Crystal & Space group & Functional & E$_f$ [eV atom⁻¹] \\
\hline
Y3InP4 & Pm-3m & SevenNet-0 (machine-learned potential) & -1.25 \\